Computed values

At the r²SCAN level, Cu2CoMnS4 (space group I-42m) shows a cell volume per atom of 18.0 Å3/atom.
At the r2SCAN+U level, Ba₂CrMoO₆ (space group I4/mmm) shows an E_form of -2.69 eV per atom.
According to r2SCAN+rVV10, KSi₂O₄Br (space group R3̄m) has a cell volume per atom of 20.1 Å3/atom.
According to GGA-PBE, MnF₃ (space group Pm3̄m) has an E_form of -2.44 eV per atom. In experiments on MnF3 (C2/c), the formation enthalpy is -1071.1 kJ/mol, or -2.7753 eV/atom (298 K).
At the HSE06 level, Mg₃As₂Cl₁₂ (space group P3) shows a computed energy band gap of 4.99 eV.
According to r²SCAN, KAg₂SiTe₄ (space group I4̄2m) has a calculated density of 5.24 g/cm^3, an energy relative to the most stable decomposition products of 24 meV/atom, a cohesive energy per atom of 2.89 eV per atom and a DOS at E_F of 0.45 per eV per atom.
According to r²SCAN, CsIrSn4 (space group I4/mcm) has an E_form of -0.24 eV per atom.
At the r²SCAN level, Ti₂Pb₂C (space group P6₃/mmc) shows a net spin moment of 0.00 Bohr magnetons per atom.
At the r2SCAN+U level, Y₂Mo₂O₅ (space group P4₂/m) shows a largest site-resolved magnetic moment of 1.85 μ_B, a net magnetization of 0.00 T and a ferromagnetic stabilization energy relative to the lowest competing magnetic order of -504 meV per magnetic atom.
At the HSE06 level, RbAc₂AsS₂ (space group P3̄m1) shows a computed min. direct gap of 2.10 eV.
At the r2SCAN+rVV10 level, CO₂ (space group Cmce) shows an E_form of -1.38 eV per atom.
At the r²SCAN level, RuReBr₂Cl₄ (space group C2/m) shows a largest site-resolved magnetic moment of 1.61 μ_B, a net magnetization of 0.00 T and a ferromagnetic stabilization energy relative to the lowest competing magnetic order of -117 meV per magnetic atom.